{"compound": "HgLiCsTe2", "space_group": "#119", "system": "Li-site Zn (Zn_Li), on 1 of 5 sublattice sites", "method": "r²SCAN+rVV10", "substitution energy E_sub [eV]": 2.16}
{"compound": "PdNiCo6Fe", "space_group": "#8", "method": "SCAN+rVV10", "remark": "doubtful: it includes the strain energy of another functional's geometry", "enthalpy of formation [eV per atom]": -0.02}